First-principles data

r²SCAN gives intermetallic NbCo5Al4 (P4/mmm, no. 123) a mean atoms-in-molecules (AIM) basin volume for Nb of 13.8 Å³, a mean atoms-in-molecules (AIM) basin volume for Co of 17.1 Å³ and a mean atoms-in-molecules (AIM) basin volume for Al of 5.2 Å³.